Computed values

At the optB88-vdW level, the (11-20) surface plane of Ti4CuAl3 (R3m, rhombohedral) (d_slab = 4.3 Å) shows a density of states within about 0.2 eV of the Fermi level of 1.138 states/eV per atom.
At the rev-vdW-DF2 level, Pt5Al (C2/m) shows a density of states within about 0.2 eV of the Fermi level of 0.819 states/eV per atom.